Computed values

4H-CSi [P6₃mc], O_{C} defect, global-minimum configuration found for each charge state
functional: DD-r2SCAN
remark: not checked against measurements
lowest principal value of the defect elastic dipole, q = +1, Fermi energy at the valence-band maximum (expansion positive): -6.0 eV
intermediate principal value of the elastic dipole tensor (positive = expansive) for charge state +1, Fermi level at the VBM: -0.8 eV
maximum principal elastic dipole, charge +1, E_F − E_VBM = 0 (positive for expansion): 12.6 eV

one P atom filling a single Si vacancy in the top atomic layer of the Si-terminated (111) facet of CoSi₂
functional: r2SCAN+rVV10 on rescaled rev-vdW-DF2 geometries
remark: the same calculation in rev-vdW-DF2 missed its lab check on pure metals; the thin clean slab is slightly more stable with its upper planes slid
substitutional incorporation energy (P source: gaseous PH₃ minus 3/2 H₂, Si sink: crystalline Si): -0.93 eV
energy of the impurity at this site relative to the same kind of site 6.1 Å deep (negative means more stable here): -0.79 eV

GaInO₄Zn [P2/m], V_{Ga} defect, cation-ordered cell, M = 0 μB at charge -1, M = 1 μB at charge -2, metastable structure in charge state -1
functional: DFT (r2SCAN)
remark: one charge is never the lowest (negative U); the same atoms are lower as another defect; a lower electronic state was found; less sure for a partly filled level; such energies were too low in their lab check
vertical optical emission energy, conduction band to defect, charge -1 before capture: 1.06 eV
Franck-Condon photoionization energy for electron release from charge -2: 1.69 eV
vertical emission energy for radiative capture of a hole by the defect in charge state -2: 0.11 eV
vertical photoionisation energy for hole release from charge state -1: 0.74 eV

bare (100)-oriented Si surface reconstructed into a p(2×2) pattern of tilted dimers, reaction Ge2H6 → GeH3* + GeH3*, at a gas pressure of 10 Pa, in a 1.18 nm² simulation cell
functional: transition-state theory on rev-vdW-DF2//r2SCAN+rVV10
remark: this method missed its lab check on sticking probabilities; a lower path may exist; with estimated vibrations
lg(k/s⁻¹) for the reaction starting from the adsorbed state, 250 °C: 7.3

gas-phase reaction ZnMe2 + NH3 → ZnMe(NH2) + CH4
functional: PBE0-D3(BJ)
remark: not checked against measurements; the barrier from the reactants' complex may be much higher
enthalpy of activation at 298 K (one step, relative to separated reactants): 102.1 kJ mol⁻¹
ΔS^‡ of the elementary step at 298 K and 1 bar, vs. separated reactants: -123 J/(mol K)

bare TiN(100), HfCl4 adsorbed on a full inhibitor layer of butylphosphonic acid (bound by BuPO3H2 → PC4H10O3* + ½ H2; 5.6 per nm²), less one molecule per cell,, 1.78 nm² cell
functional: r2SCAN+rVV10
minimum Hf(molecule)–H(inhibitor) distance: 2.99 Å
precursor Hf height relative to the top of the undisturbed layer (highest heavy atom): 1.3 Å
net QTAIM (Bader) charge of the adsorbed species: 0.01 e

pristine (111) facet of bixbyite-phase In₂O₃, etch step CF4(g) → CF3 (on 1 O) + F (on 2 In) (CF4 breaking its C-F bond), 1.78 nm² slab model
functional: r2SCAN+rVV10
remark: not checked against measurements
initial-state adsorption energy E_ad (negative for binding): -0.34 eV
E(product) − E(separated reactants): -2.32 eV

tausonite (O₃SrTi), Na_{Sr} defect
functional: r2SCAN with HSE06 band edges
remark: this method missed its lab check
highest stable charge state: 1 e
lowest stable charge state: -1 e

Al₃Ni₂ [P3̄m1], 0.2 at.% Ni-rich
functional: RPBE + transition-state theory with r2SCAN vibrations
remark: the same calculation in r2SCAN missed its lab check on diffusion in compounds; leaves out a mechanism that could be faster; a lower path may exist
activation energy for net-transport (non-tracer) diffusion of Ni in the basal plane at 300 °C: 2.31 eV
log10[D_Ni (cm² s⁻¹)] for net mass transport, not tracer diffusion, at 100 °C, ⊥ c: -34.0
log10[D_Ni (cm² s⁻¹)] for net mass transport, not tracer diffusion, at 300 °C, ⊥ c: -23.1
log10[D_Ni (cm² s⁻¹)] for net mass transport, not tracer diffusion, at 400 °C, ⊥ c: -20.1

gaseous ZnEt2(NCMe)⁻, doublet, anion of: (acetonitrile)diethylzinc
functional: ωB97X-D3(BJ)
remark: the ion is at best metastable
Hirshfeld atomic charge of Zn: 0.40 e
Hirshfeld charge of each ethyl fragment: -0.42 e
Hirshfeld charge on the acetonitrile ligand: -0.56 e
Hirshfeld atomic spin population of zinc: 0.05
Hirshfeld spin population on each ethyl ligand: 0.01
Hirshfeld spin population on the acetonitrile ligand: 0.93

In-Ga-Zn oxide (amorphous, 4:1:1 metal atomic ratio), O atom (bonded to 3 In and 1 Zn; 3.46 Å from the defect) at an O vacancy holding one H (charge -1; as H on metal; the missing O was bonded to 2 In, 1 Ga and 1 Zn; nearest metals Zn at 1.8 Å, In at 1.8 Å, Zn at 2.5 Å, In at 2.7 Å and In at 3.5 Å)
functional: DFT (r2SCAN)
remark: not checked against measurements; a learned potential made the glass; it may ionize in a larger cell; metals trap two of the electrons, and in HSE06 such forms are almost never as stable as charge +1; without the cell's charged background, about 0.2 eV higher per unit of positive charge; with the core hole its sign may differ
initial-state ΔBE(O 1s) vs. the O mean in the defect-free film: 0.40 eV
O 1s BE shift (initial state only, same atom, defective minus pristine): -0.20 eV

amorphous HfO₂ surface bearing 6.7 OH groups per nm², reaction Hf(NEtMe)4 → HfC12H32N4(H)* (in which the surface's O-H bond parts, with what it took from the surface in brackets; Hf(NEtMe)4 = tetrakis(ethylmethylamido)hafnium) at a full inhibitor layer of aniline (bound by aniline + OH* → C6H6N* + H2O; 4.2 per nm²), slab cell with a surface area of 1.19 nm²
functional: r2SCAN+rVV10
remark: not checked against measurements; a surface atom is drawn up, over an unknown barrier; an unconfirmed saddle; crowded by its periodic images; one patch of a glass that a learned potential made
activation barrier relative to the adsorbed state: 2.06 eV

the gas-phase reaction Ta(NtBu)Cl3 → Ta(NtBu)Cl2 + Cl
functional: a collision-limit estimate on CCSD(T)//PBE0-D3(BJ)
remark: not checked against measurements
upper-bound log10 k(p→∞) at 200 °C, with k in s⁻¹: -33.7
upper-bound log10 k(p→∞) at 300 °C, with k in s⁻¹: -24.6
upper-bound log10 k(p→∞) at 400 °C, with k in s⁻¹: -18.3

amorphous Al₂O₃ surface bearing 7.2 OH groups per nm², reaction O-H* + Mo(NtBu)2(NMe2)2 → O-Mo(NtBu)2(NMe2)* + HNMe2 (Mo(NtBu)2(NMe2)2 = bis(tert-butylimido)bis(dimethylamido)molybdenum) at a full inhibitor layer of acetylacetone (enol) (bound by Hacac + OH* → C5H7O2* + H2O; 3.6 per nm²), less one molecule per cell,, at a gas pressure of 10 Pa, in a 1.11 nm² simulation cell
functional: transition-state theory on ωB97M-V//r2SCAN+rVV10
remark: not checked against measurements; a lower path may exist; one patch of a glass that a learned potential made; the slab has a lower form; with estimated vibrations
log10(k_rev/s⁻¹) at 250 °C: 8.3
log10 of the reaction probability per impingement at T = 250 °C: -19.5

the reaction Al(CH2CHCH2)I2* → AlI2* + CH2CHCH2* on Al/Co-terminated CoAl(110)
functional: harmonic transition-state theory on r2SCAN+rVV10//rev-vdW-DF2
remark: the same calculation in rev-vdW-DF2 missed its lab check on barriers; an adsorbate has partly split; close to its periodic image, so may depend on the cell's size; only an estimate, as no saddle converged; the slab's lower magnetic state isn't used
log₁₀ of the forward rate constant k_f (s⁻¹) at 200 °C: 4.4
log₁₀ of the forward rate constant k_f (s⁻¹) at 300 °C: 6.0
log₁₀ of the forward rate constant k_f (s⁻¹) at 400 °C: 7.1

an extra Zn atom in organosilicate glass (SiCOH) with two methyl groups to three Si, Fermi level at mid-gap
functional: HSE06 on r2SCAN geometries
remark: not checked against measurements; the glass is a bond-switching model; no lower charge was tried
thermodynamically stable charge state: 0.00 e

Ti [P6₃/mmc], Co impurity
functional: PBEsol on r2SCAN geometries
remark: the same calculation in r2SCAN missed its lab check on differences between solutes; this route is in doubt
activation energy for vacancy-mediated diffusion at equilibrium, referenced to the most stable site: 2.83 eV

In-Ga-Zn oxide (amorphous, 3:1:1 metal atomic ratio), Ga atom (with a share of the trapped electrons; neighbours O at 1.87, 1.94 and 2.11 Å; nearest metal Zn at 2.33 Å; 1.09 Å from the defect) at an O vacancy holding one H (charge -1; as H on metal; the missing O was bonded to 2 In and 1 Zn; nearest metals Ga at 1.1 Å, Zn at 1.8 Å, Zn at 2.0 Å, In at 3.3 Å and Zn at 3.4 Å)
functional: DFT (r2SCAN)
remark: such values missed their lab check; a learned potential made the glass; it may ionize in a larger cell; metals trap two of the electrons, and in HSE06 such forms are almost never as stable as charge +1; the sign means little, as η is near 1
⁷¹Ga quadrupolar coupling constant C_Q: 35.6 MHz
quadrupole asymmetry parameter η: 0.95

gaseous TaOCl2⁻, singlet, anion of: dichlorooxotantalum
functional: PBE0-D3(BJ)//ωB97X-D3(BJ)
E(triplet) − E(singlet): 0.15 eV

unsaturated bond on a Ga atom bonded to three N atoms, close to the interface of Si₃N₄ on the polar faces of GaN, 0.6 Å into the GaN from interface 1, the Ga face, (0001), of GaN against Si3N4, total charge 0, reaction: Ga• + H2 → Ga-H + H
functional: hybrid DFT (HSE06)
remark: one path at one site in one model; a route with other bond changes is lower; the released atom ends up bonded, not free; an end point may not be fully relaxed; more than one step, with one saddle converged; not checked against measurements
transition-state energy relative to the isolated neutral dangling bond and gas-phase H₂: 1.49 eV

I elimination from cyclo[C(CH₃)(SiI)CHCHCHCH]* to give cyclo[C(CH₃)(Si)CHCHCHCH]* + I* on the Si-terminated (011) face of PtSi (b < a < c)
functional: optB88-vdW//rev-vdW-DF2
remark: not checked against measurements
reaction energy at infinite separation of the adsorbed species: -0.33 eV

interstitial H near the interface of Al2O3 on As-terminated In0.5Ga0.5As(001), 5.0 Å into the amorphous Al2O3 from interface 1, the upper As-terminated (001) face of In0.5Ga0.5As against Al2O3, bonded to 1 O at charge +1, bonded to 2 Al at charge -1
functional: TASK
remark: one site in one model; one charge is only metastable; its depth differs with its charge; the same calculation in HSE06 missed its lab check
E_t − E_v (+1/-1), In₀.₅Ga₀.₅As: -0.56 eV

2H-S₂W [P6₃/mmc], V_{S}–Hᵢ pair, 2H, expt. lattice, +1 charge state
functional: DFT (r2SCAN)
mean QTAIM charge q(W) of 3 atoms 2.2 Å from the centre of the defect: 1.30 e
Bader charge of one S atom 2.9 Å from the defect center: -0.64 e
mean QTAIM charge q(S) of 6 atoms 3.1 Å from the centre of the defect: -0.67 e
mean QTAIM charge q(S) of 3 atoms 3.8 Å from the centre of the defect: -0.68 e
mean QTAIM charge q(W) of 2 atoms 3.8 Å from the centre of the defect: 1.36 e
mean QTAIM charge q(S) of 5 atoms 4.2 Å from the centre of the defect: -0.64 e

N on O's site in amorphous In-Zn oxide (In:Zn = 5:1), charge +1, as N bonded to an O, with O bonded to In at 2.22 Å, In at 2.45 Å, and N bonded to Zn at 1.91 Å, Zn at 1.97 Å, In at 2.11 Å
functional: DFT (r2SCAN)
remark: a learned potential made the glass
O–N distance: 1.517 Å
maximum harmonic wavenumber ν̃_max of the defect atoms, host held fixed: 764 cm^-1
net charge on that O (Bader partitioning): -0.86 e
net charge on that N (Bader partitioning): -0.88 e